Computed values

GGA-PBE gives In2GaAlAs4 (space group Cm) a shortest distance between two atoms of 2.475 Å. GGA-PBEsol predicts that Ge5C3 (space group Cm) has a shortest distance between two atoms of 1.530 Å. GGA-PBEsol gives Sc3Al2N5 (space group C2/m) a shortest distance between two atoms of 2.078 Å. GGA-PBE gives R-niobia a shortest distance between two atoms of 1.782 Å. GGA-PBE gives Pd2Co3NiO6 (space group C2/m) a shortest distance between two atoms of 1.872 Å. GGA-PBEsol predicts that bismuth arsenide (BiAs) (space group C2/m) has a shortest distance between two atoms of 2.635 Å. GGA-PBE gives BiSbSeTe2 (space group Cm) a shortest distance between two atoms of 2.785 Å. GGA-PBE gives Ag2BrI (space group C2/m) a shortest distance between two atoms of 2.792 Å. GGA-PBEsol gives BiSb3SeTe5 (space group Cm) a shortest distance between two atoms of 2.804 Å. GGA-PBE predicts that WMoSi4 (space group P21/m) has a shortest distance between two atoms of 2.595 Å. GGA-PBE gives a (100)-oriented surface of NbMo2 (space group Fmmm) (6.4 Å thick film) (remark: doubtful: the cells may differ in a second way, such as a distortion that only some of them made, so their differences needn't come from the stated change) a shortest distance between two atoms of 2.573 Å. GGA-PBEsol gives SrVN2 (space group P21/c) a shortest distance between two atoms of 1.807 Å.